DFT results

[HISS] C on O's site with added H near the interface of amorphous SiO2 on β-Ga2O3(-201), 3.2 Å into the β-Ga2O3 from interface 1 (remark: one site in one model; a metastable level in HSE06; the passivant doesn't stay bonded at the defect; its depth differs with its charge; the same calculation in HSE06 missed its lab check): transition level above valence band of β-Ga2O3 (0/-1) = 2.64 eV
[DFT-HSE06] O vacancy near the amorphous Al2O3/β-Ga2O3(-201) interface, 1.1 Å into β-Ga2O3 from interface 1, site bonded to 3 Ga (remark: one site in one model; a metastable level; not converged with the cell's size; this method missed its lab check): transition level above valence band of β-Ga2O3 (+2/+1) = 2.77 eV, transition level below conduction band of β-Ga2O3 (+2/+1) = 1.42 eV, transition level above valence band of amorphous Al2O3 (+2/+1) = 2.09 eV, transition level below conduction band of amorphous Al2O3 (+2/+1) = 3.35 eV